Simulation summary

Q: What does harmonic transition-state theory on r²SCAN+rVV10//rev-vdW-DF2 give for SiHF₂(a) → SiF₂(a) + H(a) on NiSi(111)-Ni/Si (remark: the same calculation in rev-vdW-DF2 missed its lab check on barriers)?
A: The log10 of the forward rate constant in s⁻¹ at 200 °C is 10.2, the log10 of the forward rate constant in s⁻¹ at 300 °C is 10.5, the log10 of the forward rate constant in s⁻¹ at 400 °C is 10.8 and the 300 °C reverse rate constant per site at unit coverages, log10(k/s⁻¹) is 5.3.

Task: estimate the harmonic transition-state theory on RPBE//rev-vdW-DF2 result for the step in which adsorbed CH₂C(CH)C(CH₂)O and adsorbed O react to give adsorbed CH₂C(C)C(CH₂)O and adsorbed OH on Ru(10-11).
Answer: log10 of the forward rate constant in s⁻¹ at 200 °C, per site at unit coverages -1.1, log10 of the forward rate constant in s⁻¹ at 300 °C, per site at unit coverages 1.4, log10 of the forward rate constant in s⁻¹ at 400 °C, per site at unit coverages 3.1 and 300 °C reverse rate constant per site at unit coverages, log10(k/s⁻¹) 3.1

Q: What does harmonic transition-state theory on rev-vdW-DF2 give for the reaction CH3CH* → CH2CH* + H* on Mo(110) (remark: this method missed its lab check on barriers)?
A: The log10 of the forward rate constant in s⁻¹ at 200 °C is 11.8, the log10 of the forward rate constant in s⁻¹ at 300 °C is 12.0, the log10 of the forward rate constant in s⁻¹ at 400 °C is 12.2 and the 300 °C reverse rate constant per site at unit coverages, log10(k/s⁻¹) is 5.2.

Task: estimate the harmonic transition-state theory on optB88-vdW//rev-vdW-DF2 result for the dissociation of RhO(chd)* into RhO* and chd* on Rh(211) (chd: 1,3-cyclohexadiene) (remark: the same calculation in rev-vdW-DF2 missed its lab check on barriers; the barrier may be too low, as DFT didn't follow the whole path).
Answer: log10 of the forward rate constant in s⁻¹ at 200 °C 11.0, log10 of the forward rate constant in s⁻¹ at 300 °C 11.2, log10 of the forward rate constant in s⁻¹ at 400 °C 11.4 and 300 °C reverse rate constant per site at unit coverages, log10(k/s⁻¹) 6.6

Q: What does harmonic transition-state theory on RPBE//rev-vdW-DF2 give for Hf(NH)Cl₄(a) → Hf(NH)Cl₃(a) + Cl(a) on HfN(100)-Hf/N (remark: the program warned about an electronic state; the barrier may be too low, as DFT didn't follow the whole path)?
A: The log10 of the forward rate constant in s⁻¹ at 200 °C is 7.2, the log10 of the forward rate constant in s⁻¹ at 300 °C is 8.2, the log10 of the forward rate constant in s⁻¹ at 400 °C is 8.8 and the 300 °C reverse rate constant per site at unit coverages, log10(k/s⁻¹) is 4.5.

Task: estimate the harmonic transition-state theory on r²SCAN+rVV10//rev-vdW-DF2 result for the step in which adsorbed Ir(CH₂CHCH₂)(CO)₃ and adsorbed O react to give adsorbed Ir(CO)₃ and adsorbed CH₂CH(CH₂)O on Ir(111) (remark: the same calculation in rev-vdW-DF2 missed its lab check on barriers; a bond is so stretched that an adsorbate may be little more than its pieces; a ligand is bound by another atom than usual; the saddle is only one stage's, and another may be higher; the barrier may be far too high, as the path may not begin at the reactant's lowest pose; DFT didn't follow the whole path).
Answer: log10 of the forward rate constant in s⁻¹ at 200 °C, per site at unit coverages -15.0, log10 of the forward rate constant in s⁻¹ at 300 °C, per site at unit coverages -10.2 and log10 of the forward rate constant in s⁻¹ at 400 °C, per site at unit coverages -6.7

Q: What does harmonic transition-state theory on rev-vdW-DF2 give for the reaction AlH(CH3)* → Al(CH3)* + H* on Al-terminated γ-TiAl(110) (remark: this method missed its lab check on barriers; no saddle, as the path falls straight to the products)?
A: The log10 of the forward rate constant in s⁻¹ at 200 °C is 12.7, the log10 of the forward rate constant in s⁻¹ at 300 °C is 12.8, the log10 of the forward rate constant in s⁻¹ at 400 °C is 12.8 and the 300 °C reverse rate constant per site at unit coverages, log10(k/s⁻¹) is 7.5.

Task: estimate the harmonic transition-state theory on rev-vdW-DF2 result for H atom transfer from adsorbed CH₃OH to the Si-terminated CoSi₂(111) surface, leaving CH₃O* (remark: this method missed its lab check on barriers).
Answer: log10 of the forward rate constant in s⁻¹ at 200 °C 10.9, log10 of the forward rate constant in s⁻¹ at 300 °C 11.2, log10 of the forward rate constant in s⁻¹ at 400 °C 11.4, 300 °C reverse rate constant per site at unit coverages, log10(k/s⁻¹) 4.4 and log10 of the reaction probability per gas-surface collision at 300 °C -0.6

Task: estimate the harmonic transition-state theory on RPBE//rev-vdW-DF2 result for the reaction IrH(PF3)* → IrH* + PF3* on Si-terminated IrSi(011) (axes b < a < c) (remark: a much lower path may exist; only an estimate, as no saddle converged).
Answer: log10 of the forward rate constant in s⁻¹ at 200 °C -7.7, log10 of the forward rate constant in s⁻¹ at 300 °C -4.2, log10 of the forward rate constant in s⁻¹ at 400 °C -1.7 and 300 °C reverse rate constant per site at unit coverages, log10(k/s⁻¹) 5.6

Q: What does harmonic transition-state theory on r²SCAN+rVV10//rev-vdW-DF2 give for COOH* → CO* + OH* on Al/Sc-terminated Al₃Sc(111) (remark: the same calculation in rev-vdW-DF2 missed its lab check on barriers)?
A: The log10 of the forward rate constant in s⁻¹ at 200 °C is 8.0, the log10 of the forward rate constant in s⁻¹ at 300 °C is 9.2, the log10 of the forward rate constant in s⁻¹ at 400 °C is 10.0 and the 300 °C reverse rate constant per site at unit coverages, log10(k/s⁻¹) is -1.8.

Q: What does harmonic transition-state theory on r²SCAN+rVV10//rev-vdW-DF2 give for the reaction CHCHCHCHC* → CHCHCHCH* + C* on Si-terminated tetragonal MoSi2(112) (remark: the same calculation in rev-vdW-DF2 missed its lab check on barriers; the surface itself rearranges; the barrier may be too low, as DFT didn't follow the whole path; the saddle is mainly another motion than the bond's breaking)?
A: The log10 of the forward rate constant in s⁻¹ at 200 °C is -13.4, the log10 of the forward rate constant in s⁻¹ at 300 °C is -8.5, the log10 of the forward rate constant in s⁻¹ at 400 °C is -5.1 and the 300 °C reverse rate constant per site at unit coverages, log10(k/s⁻¹) is 2.5.

Task: estimate the harmonic transition-state theory on RPBE//rev-vdW-DF2 result for the reaction NbH3Cp2* → NbH2Cp2* + H* on Si-terminated NbSi2(10-12) (remark: the surface itself rearranges).
Answer: log10 of the forward rate constant in s⁻¹ at 200 °C 4.9, log10 of the forward rate constant in s⁻¹ at 300 °C 6.2, log10 of the forward rate constant in s⁻¹ at 400 °C 7.2, 300 °C reverse rate constant per site at unit coverages, log10(k/s⁻¹) -1.6 and log10 of the reaction probability per gas-surface collision at 300 °C -10.4

Task: estimate the harmonic transition-state theory on rev-vdW-DF2 result for the reaction cyclo[CH2CH2CH2CH2CHCH]* → cyclo[CH2CH2CH2CHCHCH]* + H* on Si-terminated TiSi(210) (axes b < c < a) (remark: this method missed its lab check on barriers).
Answer: log10 of the forward rate constant in s⁻¹ at 200 °C 6.5, log10 of the forward rate constant in s⁻¹ at 300 °C 7.4, log10 of the forward rate constant in s⁻¹ at 400 °C 8.0, 300 °C reverse rate constant per site at unit coverages, log10(k/s⁻¹) 9.2 and log10 of the reaction probability per gas-surface collision at 300 °C -2.1

Q: What does harmonic transition-state theory on r²SCAN+rVV10//rev-vdW-DF2 give for SiI₃OC(CH₃)(CHC(CH₃)(O))* → acac* + SiI₃* on the Si-terminated PtSi(011) surface (b < a < c) (acac: acetylacetonate) (remark: the same calculation in rev-vdW-DF2 missed its lab check on barriers; a lower, chelated state may have been missed; only an estimate, as no saddle converged)?
A: The log10 of the forward rate constant in s⁻¹ at 200 °C is 0.9, the log10 of the forward rate constant in s⁻¹ at 300 °C is 3.2 and the log10 of the forward rate constant in s⁻¹ at 400 °C is 4.9.

Q: What does harmonic transition-state theory on RPBE//rev-vdW-DF2 give for the CH₃NCH* → CH₃N* + CH* step on the Si-terminated ZrSi₂(021) slab (bulk axes ordered c < a < b)?
A: The log10 of the forward rate constant in s⁻¹ at 200 °C is 1.3, the log10 of the forward rate constant in s⁻¹ at 300 °C is 3.3, the log10 of the forward rate constant in s⁻¹ at 400 °C is 4.7 and the 300 °C reverse rate constant per site at unit coverages, log10(k/s⁻¹) is -4.1.

Task: estimate the harmonic transition-state theory on RPBE//rev-vdW-DF2 result for the reaction WOCl* → WO* + Cl* on Si-terminated tetragonal WSi2(112).
Answer: log10 of the forward rate constant in s⁻¹ at 200 °C 6.6, log10 of the forward rate constant in s⁻¹ at 300 °C 7.6, log10 of the forward rate constant in s⁻¹ at 400 °C 8.3 and 300 °C reverse rate constant per site at unit coverages, log10(k/s⁻¹) 5.6

Task: estimate the harmonic transition-state theory on optB88-vdW//rev-vdW-DF2 result for H atom transfer from adsorbed CH₃C(CH₃)N to the Si-terminated NiSi₂(111) surface, leaving CH₃C(CH₂)N* (remark: the same calculation in rev-vdW-DF2 missed its lab check on barriers).
Answer: log10 of the forward rate constant in s⁻¹ at 200 °C 0.9, log10 of the forward rate constant in s⁻¹ at 300 °C 2.8, log10 of the forward rate constant in s⁻¹ at 400 °C 4.1 and 300 °C reverse rate constant per site at unit coverages, log10(k/s⁻¹) 3.9

Task: estimate the harmonic transition-state theory on r²SCAN+rVV10//rev-vdW-DF2 result for the dissociation of adsorbed TiHN into adsorbed TiN and H on N/Ti-terminated TiN(100) (remark: the same calculation in rev-vdW-DF2 missed its lab check on barriers).
Answer: log10 of the forward rate constant in s⁻¹ at 200 °C -1.5, log10 of the forward rate constant in s⁻¹ at 300 °C 1.1, log10 of the forward rate constant in s⁻¹ at 400 °C 3.0 and 300 °C reverse rate constant per site at unit coverages, log10(k/s⁻¹) 9.4

Task: estimate the harmonic transition-state theory on RPBE//rev-vdW-DF2 result for the reaction Al(N(CH3)2)(acac)* → Al(acac)* + N(CH3)2* on Al-terminated RuAl(100) (acac: acetylacetonate).
Answer: log10 of the forward rate constant in s⁻¹ at 200 °C 0.2, log10 of the forward rate constant in s⁻¹ at 300 °C 2.6, log10 of the forward rate constant in s⁻¹ at 400 °C 4.3 and 300 °C reverse rate constant per site at unit coverages, log10(k/s⁻¹) 8.8

Q: What does harmonic transition-state theory on rev-vdW-DF2 give for the elementary step CH₃C(CH)NC(CH₃)(O)O* + * → CH₃C(CH)N* + CH₃C(O)O* on Cu(111) (remark: this method missed its lab check on barriers)?
A: The log10 of the forward rate constant in s⁻¹ at 200 °C is 9.9, the log10 of the forward rate constant in s⁻¹ at 300 °C is 10.5, the log10 of the forward rate constant in s⁻¹ at 400 °C is 10.9 and the 300 °C reverse rate constant per site at unit coverages, log10(k/s⁻¹) is 1.8.

Q: What does harmonic transition-state theory on rev-vdW-DF2 give for CH₂C* → CHC* + H* on C49 TiSi₂(021) (Si-terminated, a < c < b setting) (remark: this method missed its lab check on barriers)?
A: The log10 of the forward rate constant in s⁻¹ at 200 °C is 6.4, the log10 of the forward rate constant in s⁻¹ at 300 °C is 7.5, the log10 of the forward rate constant in s⁻¹ at 400 °C is 8.3 and the 300 °C reverse rate constant per site at unit coverages, log10(k/s⁻¹) is 6.7.

Q: What does harmonic transition-state theory on rev-vdW-DF2 give for the dissociation of NHN* into N₂* and H* on N-terminated ε-TaN(10-11) (remark: this method missed its lab check on barriers)?
A: The log10 of the forward rate constant in s⁻¹ at 200 °C is 0.4, the log10 of the forward rate constant in s⁻¹ at 300 °C is 2.6, the log10 of the forward rate constant in s⁻¹ at 400 °C is 4.1 and the 300 °C reverse rate constant per site at unit coverages, log10(k/s⁻¹) is -1.5.

Q: What does harmonic transition-state theory on optB88-vdW//rev-vdW-DF2 give for the reaction of surface-bound MoO₂(NH)Cl₂ with one hydrogen adatom that leaves MoO₂(NH)Cl and HCl adsorbed on the Mo/N-terminated (001) face of beta-phase Mo₂N (remark: the same calculation in rev-vdW-DF2 missed its lab check on barriers; only an estimate, as no saddle converged)?
A: The log10 of the forward rate constant in s⁻¹ at 200 °C, per site at unit coverages is -8.1, the log10 of the forward rate constant in s⁻¹ at 300 °C, per site at unit coverages is -4.3 and the log10 of the forward rate constant in s⁻¹ at 400 °C, per site at unit coverages is -1.6.

Q: What does harmonic transition-state theory on rev-vdW-DF2 give for the decomposition CH₃* → CH₂* + H* over MnP-structured RhSi (011), Si termination, axes b < a < c (remark: this method missed its lab check on barriers)?
A: The log10 of the forward rate constant in s⁻¹ at 200 °C is -0.1, the log10 of the forward rate constant in s⁻¹ at 300 °C is 2.0, the log10 of the forward rate constant in s⁻¹ at 400 °C is 3.5 and the 300 °C reverse rate constant per site at unit coverages, log10(k/s⁻¹) is 9.3.

Task: estimate the harmonic transition-state theory on optB88-vdW//rev-vdW-DF2 result for the reaction CH2NC* + O* → CHNC* + OH* on Ni(111) (remark: the same calculation in rev-vdW-DF2 missed its lab check on barriers).
Answer: log10 of the forward rate constant in s⁻¹ at 200 °C, per site at unit coverages -3.6, log10 of the forward rate constant in s⁻¹ at 300 °C, per site at unit coverages -0.8, log10 of the forward rate constant in s⁻¹ at 400 °C, per site at unit coverages 1.1 and 300 °C reverse rate constant per site at unit coverages, log10(k/s⁻¹) 3.7

Q: What does harmonic transition-state theory on rev-vdW-DF2 give for the reaction tmeda* → CH3N(CH2)CH2CH2N(CH3)CH3* + H* on Co/Si-terminated CoSi(100) (tmeda: tetramethylethylenediamine) (remark: this method missed its lab check on barriers)?
A: The log10 of the forward rate constant in s⁻¹ at 200 °C is 5.9, the log10 of the forward rate constant in s⁻¹ at 300 °C is 7.1, the log10 of the forward rate constant in s⁻¹ at 400 °C is 8.0, the 300 °C reverse rate constant per site at unit coverages, log10(k/s⁻¹) is 8.8 and the log10 of the reaction probability per gas-surface collision at 300 °C is 0.0.

Task: estimate the harmonic transition-state theory on r²SCAN+rVV10//rev-vdW-DF2 result for the reaction CO2* → CO* + O* on Al/Ni-terminated NiAl(110) precovered with 4.3 CO per nm² (supercell area of 0.94 nm²) (remark: the same calculation in rev-vdW-DF2 missed its lab check on clean surfaces' barriers; the saddle is mainly another motion than the bond's breaking).
Answer: log10 of the forward rate constant in s⁻¹ at 200 °C 7.4, log10 of the forward rate constant in s⁻¹ at 300 °C 8.3, log10 of the forward rate constant in s⁻¹ at 400 °C 9.0 and 300 °C reverse rate constant per site at unit coverages, log10(k/s⁻¹) -1.6

Task: estimate the harmonic transition-state theory on r²SCAN+rVV10//rev-vdW-DF2 result for the reaction RuO2* → RuO* + O* on Ru/Si-terminated CsCl-type RuSi(110) (remark: the same calculation in rev-vdW-DF2 missed its lab check on barriers; the surface itself rearranges; the barrier may be too low, as DFT didn't follow the whole path; the barrier may be far too high, as the path may not begin at the reactant's lowest pose).
Answer: log10 of the forward rate constant in s⁻¹ at 200 °C 1.3, log10 of the forward rate constant in s⁻¹ at 300 °C 3.4 and log10 of the forward rate constant in s⁻¹ at 400 °C 4.9

Task: estimate the harmonic transition-state theory on rev-vdW-DF2 result for H elimination from cyclo[CH₂CH₂CHCHCH]* to give CpH* and H* over Al-terminated Al₃Ta(110) (remark: this method missed its lab check on barriers).
Answer: log10 of the forward rate constant in s⁻¹ at 200 °C 1.9, log10 of the forward rate constant in s⁻¹ at 300 °C 3.9, log10 of the forward rate constant in s⁻¹ at 400 °C 5.3 and 300 °C reverse rate constant per site at unit coverages, log10(k/s⁻¹) 9.8

Q: What does harmonic transition-state theory on r²SCAN+rVV10//rev-vdW-DF2 give for the reaction Ni(CH2CHCH2)(Cp)* → Ni(CH2CCH2)(Cp)* + H* on Ni-terminated δ-Ni2Si(100) (axes b < a < c) (remark: the same calculation in rev-vdW-DF2 missed its lab check on barriers; the barrier may be too low, as DFT didn't follow the whole path; DFT didn't follow the whole path)?
A: The log10 of the forward rate constant in s⁻¹ at 200 °C is -1.2, the log10 of the forward rate constant in s⁻¹ at 300 °C is 1.3, the log10 of the forward rate constant in s⁻¹ at 400 °C is 3.1, the 300 °C reverse rate constant per site at unit coverages, log10(k/s⁻¹) is 3.5 and the log10 of the reaction probability per gas-surface collision at 300 °C is 0.0.